formula & space group & system & theory & remark & result \\
\hline
Mg5NbO6 & C2/m & - & PET-OMat-S (machine-learned potential) & without LO-TO splitting & maximum zone-center phonon frequency (no LO-TO splitting) 561 cm⁻¹ \\
AuAgBr$_5$ & C2/m, monoclinic & - & DFT (PBEsol) & doubtful: the cells may differ in a second way, such as a distortion that only some of them made, so their differences needn't come from the stated change & mean atomic volume 31.6 Å³ per atom \\
ScAl5B2N8 & P3m1 & - & hybrid DFT (HSE06) & - & mean atomic volume 9.8 Å³ per atom \\
Pb5CdSe3Te3 & P3m1 & -1.5% biaxial strain in the (11-20) plane & GFN1-xTB (tight binding) & - & strain energy per atom 4.711 meV atom⁻¹; mean in-plane normal stress in the tension-positive convention -1.855 GPa \\
Mg$_2$Y$_3$Al & P$\bar{3}$m1, trigonal & - & DFT-LDA & - & average DOS within approximately ±0.2 eV of the Fermi level 0.978 states/eV per atom \\
TaVPt$_2$Se$_8$ & P$\bar{1}$, triclinic & - & optB88-vdW & - & magnetization M 0.15 μB per atom \\
HfSe$_3$ & P2$_1$/m, monoclinic & ε$_{biax}$ = -2% in the (001) plane & DFT-LDA & - & average DOS within approximately ±0.2 eV of the Fermi level 0.119 states/eV per atom \\
PtPdSi2 & P21/m & +3.6% biaxial strain in the (010) plane, other dimensions held & DFT (PBEsol) & - & average DOS within approximately ±0.2 eV of the Fermi level 0.272 states/eV per atom; strain energy per atom 42.02 meV atom⁻¹; mean in-plane normal stress in the tension-positive convention 11.77 GPa \\